First-principles data

[r2SCAN + Landauer transport] silver at the (001) twist boundary (Σ5) of fcc iridium, dopant on Ir site, 1.35 dopant atoms/nm² (remark: this method missed its lab check on pure metals' clean boundaries; may not be converged): ΔRA relative to the clean boundary = 0.075 fΩ m², specific resistance = 0.679 fΩ m², electron reflection coefficient R (mean) = 57.9 %, Landauer–Büttiker conductance per unit area = 0.8533 ×10¹⁵ S/m²
[r2SCAN + Landauer transport] N at the Σ9 (111)/(-1-15)[1-10] asymmetric tilt grain boundary in fcc Cu, interstitial solute, areal density 3.01 nm⁻² (remark: this method missed its lab check on pure metals' clean boundaries; a lower structure may exist; may not be converged): ΔRA relative to the clean boundary = 0.242 fΩ m², specific resistance = 0.385 fΩ m², average reflection probability R for electrons incident from the (111) grain = 29.7 %, average reflection probability R for electrons incident from the (-1-15) grain = 30.6 %, Landauer–Büttiker conductance per unit area = 0.7837 ×10¹⁵ S/m²
[PBEsol + SOC + Landauer transport] Sn-decorated Σ3 (111)[1-10] STGB of BCC W, dopant on W site, 5.75 dopant atoms/nm² (remark: the same calculation in r2SCAN missed its lab check on pure metals' clean boundaries; may not be converged): ΔRA relative to the clean boundary = 0.82 fΩ m², specific resistance = 2.26 fΩ m², electron reflection coefficient R (mean) = 64.2 %, Landauer–Büttiker conductance per unit area = 0.2840 ×10¹⁵ S/m²
[r2SCAN + Landauer transport] Sn_Ni substitution at the Σ3 (111)[1-10] STGB in CsCl-type NiAl, solute coverage of 1.76 nm⁻² (remark: this method missed its lab check on pure metals' clean boundaries; may not be converged): ΔRA relative to the clean boundary = 0.129 fΩ m², specific resistance = 0.828 fΩ m², electron reflection coefficient R (mean) = 47.2 %, Landauer–Büttiker conductance per unit area = 0.5703 ×10¹⁵ S/m²